First-principles data

O on P's site in zinc-blende InP (F-43m) (charge +1) was studied in r2SCAN, where its distance between O and its 4 nearest In neighbours equals 2.36 Å and its O–In stretching force constant for the 4 nearest In neighbors equals 1.0 eV/Å².